ordered Ge1.5Si1.5N4 [P-6, hexagonal], +1% uniaxial strain along [0001]
functional: HSE06@PBE
computed Eg^dir: 4.331 eV